Simulation summary

## AlB2-type titanium diboride [No. 191]
rev-vdW-DF2 results
shortest B-B distance: 1.746 Å
shortest B-Ti distance: 2.374 Å
shortest Ti-Ti distance: 3.025 Å